Computed values

Q: What does RPBE give for Re substituting for Mo at the Σ3 (111)[1-10] symmetric tilt grain boundary in bcc Mo (one Re atom per 0.17 nm² of boundary, pulled along its normal at 0 K with the lateral lattice held, 30-site bicrystal 4.5 Å across at its narrowest with boundaries 14 Å apart) (remark: not checked against measurements; usually a few % past an instability)?
A: The σ_ideal (peak normal tensile stress) is 33.2 GPa.

Q: What does RPBE give for an ordered alloy with silicon at a site fraction x = 1/8 on the arsenic sublattice of gallium monoarsenide [F-43m] (neutral Ga8As7Si cell of symmetry F-43m, in tension along [111], other stresses relaxed) (remark: not checked against measurements; earlier instabilities weren't tested)?
A: The ideal tensile strength (first maximum of the true stress) is 10.0 GPa, the engineering tensile strain at peak stress is 15 % and the relative change in theoretical tensile strength σth vs. the pure host is 4.6 %.

Q: What does HSE06 on r2SCAN geometries give for an ordered alloy with bismuth at a site fraction x = 1/16 on the silicon sublattice of elemental silicon [Fd-3m] (neutral Si15Bi cell of symmetry F-43m, in tension along [111], other stresses relaxed) (remark: not checked against measurements; a rough estimate, from a coarse k-mesh; earlier instabilities weren't tested)?
A: The estimated ideal tensile strength σ_ideal at the r2SCAN peak-stress strain is 16.6 GPa.